MgCd3Se4 (P21/m) was studied in optPBE-vdW (remark: doubtful: the gap is so narrow that the bands may be crossed or inverted), where its calculated smallest direct gap equals 0.383 eV.